Crystal; Symmetry; Functional; Reflectivity for light of wavelength 450 nm [%]; Reflectivity for light of wavelength 550 nm [%]; Reflectivity for light of wavelength 633 nm [%]; Reflectivity for light of wavelength 650 nm [%]
tetragonal MgGa; P4/mmm; r2SCAN; 76; 69; 76; 74
orthorhombic Y3BiTe2; Immm; r²SCAN+rVV10; 30; 26; 22; 21
Pt2Mo-type MoNi2; -; r2SCAN; 65; 63; 59; 59
tetragonal Cu4Te2SeS; I-42m; r2SCAN; 15; 75; 83; 84
orthorhombic Ta3RuN; Cmcm; r2SCAN; 54; 55; 56; 56
tetragonal NiPtCu; P4/nmm; r2SCAN; 61; 66; 69; 69
tetragonal Ba2MgZn4In3; P-4m2; r2SCAN; 55; 56; 55; 55
orthorhombic La2Ni2Sn3; Cmcm; r2SCAN; 47; 47; 49; 50
MnNiIr2; P4/mmm; r2SCAN; 69; 64; 67; 67
tetragonal Mg4IrAu3; P4/mmm; r2SCAN; 73; 76; 79; 79
CaNiGa; P4/nmm; r2SCAN; 48; 49; 54; 56
rhombohedral InCrSe2; R3m; r2SCAN; 40; 42; 40; 39